Computed values

* ilmenite-type ZnSnO3 (space group R-3), +1.5% biaxial strain in the (0001) plane, other dimensions held: DFT-PBE E_strained − E_unstrained 6.179 meV/atom, average in-plane normal stress (+ tensile, − compressive) 5.283 GPa